Crystal; System; Method; Remark; Result
cobalt substituting for copper at the coincidence interface between Al-terminated θ-CuAl2(001) and Ta-terminated WC-type TaN(0001); one solute per 1.08 nm² of interface, lattice-matched at 3:15 surface cells with a 15° twist, mismatch strain of 0.1% and -3.7% taken up by TaN; RPBE; "the same calculation in r2SCAN missed its lab check; an idealized interface, with no sites tried inside the TaN; the conductor would break within itself first; the fracture surfaces are metastable"; Rice-Wang change in the work of separation per solute atom (negative if embrittling) (solute on the CuAl2 fracture surface) 0.20 eV
In at the Σ13 (431)[-111] symmetric tilt grain boundary in fcc Cu; 1 solute atom per 0.98 nm²; r²SCAN; only its sign was checked against measurements; "Rice-Wang change in the work of separation per solute atom (negative if embrittling) (solute at its most stable site on either fracture surface) -0.45 eV; change in the work of separation per area (solute at its most stable site on either fracture surface) -0.07 J/m²"
Zr at the Mo(110)/TiN(111) coincidence interface with N-terminated TiN; one solute per 0.98 nm² of interface, lattice-matched at 14:13 surface cells with a 0.8° twist, mismatch strain of 0.2% and -2.7% taken up by TiN; GGA-PBEsol; "the same calculation in r2SCAN missed its lab check; an idealized interface, with no sites tried inside the TiN; the fracture surfaces are metastable"; Rice-Wang change in the work of separation per solute atom (negative if embrittling) (solute on the Mo fracture surface) 0.04 eV
N segregated at the Σ9 (114)[1-10] symmetric tilt grain boundary in bcc W; 1 solute atom per 0.85 nm²; RPBE; only its sign in r2SCAN was checked against measurements; Rice-Wang change in the work of separation per solute atom (negative if embrittling) (solute at its most stable site on either fracture surface) -1.37 eV
Ti at the coincidence interface of Rh(111) with N-terminated WC-type TaN(0001); one solute atom per 1.00 nm², matched at 16:13 surface cells, rotated by 13.9°, TaN strained by 1.5% and 1.5%; r²SCAN; "this method missed its lab check; an idealized interface, with no sites tried inside the TaN; the host has moments that may be an artifact; the fracture surfaces are metastable"; "Rice-Wang change in the work of separation per solute atom (negative if embrittling) (solute on the TaN fracture surface) -0.25 eV; change in the work of separation per area (solute on the TaN fracture surface) -0.04 J/m²"
Ge at the Mo(110)/TaN(0001) coincidence interface with Ta-terminated WC-type TaN; one solute per 1.05 nm² of interface, lattice-matched at 15:14 surface cells with a 0.4° twist, mismatch strain of 1.4% and -0.7% taken up by TaN; r²SCAN; "this method missed its lab check; an idealized interface, with no sites tried inside the TaN; the host has moments that may be an artifact"; "Rice-Wang change in the work of separation per solute atom (negative if embrittling) (solute on the TaN fracture surface) -0.78 eV; change in the work of separation per area (solute on the TaN fracture surface) -0.12 J/m²"
Co substituting for Mo at the coincidence interface of tetragonal MoSi2(110) with β-Si3N4(0001); one solute per 0.53 nm² of interface, lattice-matched at 3:1 surface cells with a 29.9° twist, mismatch strain of 3.1% and 2.8% taken up by Si3N4; RPBE; "the same calculation in r2SCAN missed its lab check; an idealized interface, with no sites tried inside the Si3N4; the fracture surfaces are metastable"; Rice-Wang change in the work of separation per solute atom (negative if embrittling) (solute on the MoSi2 fracture surface) 0.45 eV
Cr at the coincidence interface of Cu(111) with bcc Ta(110); one solute atom per 0.78 nm², matched at 14:10 surface cells, rotated by 10.2°, Ta strained by 3.1% and -2.7%; GGA-PBEsol; "the same calculation in r2SCAN missed its lab check; an idealized interface, with no sites tried inside the Ta; the conductor would break within itself first"; Rice-Wang change in the work of separation per solute atom (negative if embrittling) (solute on the Ta fracture surface) 0.60 eV
Mn at the Σ13 (431)[-111] STGB in bcc Mo; 1 solute atom per 1.01 nm²; r²SCAN; only its sign was checked against measurements; "Rice-Wang change in the work of separation per solute atom (negative if embrittling) (solute at its most stable site on either fracture surface) -0.55 eV; change in the work of separation per area (solute at its most stable site on either fracture surface) -0.09 J/m²"
Cl at the (20-21)[1-210] symmetric tilt grain boundary in hcp Ru; one solute atom per 0.72 nm²; RPBE; only its sign in r2SCAN was checked against measurements; Rice-Wang change in the work of separation per solute atom (negative if embrittling) (solute at its most stable site on either fracture surface) -4.88 eV
Cu substituting for Al at the Σ5 (210)[001] symmetric tilt grain boundary in NiAl with the CsCl structure; 1 solute atom per 0.73 nm²; RPBE; not checked against measurements; Rice-Wang change in the work of separation per solute atom (negative if embrittling) (solute left where the cleavage finds it) 0.26 eV
Zr substituting for Rh at the Σ5 (310)[001] symmetric tilt grain boundary in RhAl with the CsCl structure; 1 solute atom per 0.84 nm²; RPBE; not checked against measurements; Rice-Wang change in the work of separation per solute atom (negative if embrittling) (solute at its most stable site on either fracture surface) -0.08 eV
Cl substituting for Mo at the coincidence interface of tetragonal MoSi2(110) with TiN(001); one solute atom per 1.06 nm², matched at 6:12 surface cells, rotated by 1.7°, TiN strained by 2.7% and -3.8%; GGA-PBEsol; "the same calculation in r2SCAN missed its lab check; an idealized interface, with no sites tried inside the TiN; a lower, rearranged form on a fracture surface isn't counted"; Rice-Wang change in the work of separation per solute atom (negative if embrittling) (solute on the TiN fracture surface) -2.44 eV
interstitial O at the coincidence interface of C54 TiSi2(001) with two sheets of graphene; one solute atom per 0.59 nm², matched at 1:4 surface cells, rotated by 0.1°, graphene strained by -2.8% and -3.4%, with a the shortest axis and c the longest; RPBE+D4; "the same calculation in r2SCAN missed its lab check; an idealized interface, with no sites tried inside the graphene; on the faces it's nearly two separate defects; the fracture surfaces are metastable"; Rice-Wang change in the work of separation per solute atom (negative if embrittling) (solute on the TiSi2 fracture surface) -0.81 eV
oxygen at the Σ5 (310)[001] symmetric tilt grain boundary in fcc gold; 1 solute atom per 0.54 nm²; GGA-PBEsol; "only its sign in r2SCAN was checked against measurements; may depend strongly on the coverage"; Rice-Wang change in the work of separation per solute atom (negative if embrittling) (solute at its most stable site on either fracture surface) -1.04 eV
Ru-for-Si substitution at the (011) twin interface in MnP-type NiSi; 1 solute atom per 0.66 nm²; r²SCAN; "not checked against measurements; may depend strongly on the coverage"; "Rice-Wang change in the work of separation per solute atom (negative if embrittling) (solute at its most stable site on either fracture surface) -0.37 eV; change in the work of separation per area (solute at its most stable site on either fracture surface) -0.09 J/m²; free-surface segregation energy from a substitutional site in bulk NiSi (negative if bound) (solute at its most stable site on either fracture surface) -0.57 eV"